Calculated properties

We ran r2SCAN on hexagonal Cs3Sb7 (space group P6_3) and found that its magnetic moment is 0.00 μB per atom.

We ran r2SCAN on orthorhombic TlNa5S4 (space group P2_12_12) and found that its magnetic moment is 0.00 μB per atom.